Calculated properties

| formula | system | method | remark | Cu 2p3/2 CLS relative to the substrate component [eV] |
|---|---|---|---|---|
| bare (111) face of Cu2O | surface Cu atom (bonded to O; 1.2 Å below the adsorbate-free surface's top heavy atom) beside reacted AlMe2(OiPr) (split into C4H10AlO (on Cu and O) and CH3 (on O)), coverage 0.81 per nm² | HSE06 ΔSCF on r2SCAN+rVV10 geometries | its lab check passed, but had no case like this; another termination may be more stable; the surface is metastable, as it has a lower form; includes a rearrangement of the slab; other products may be lower; less sure for a transition metal in a compound | 0.14 |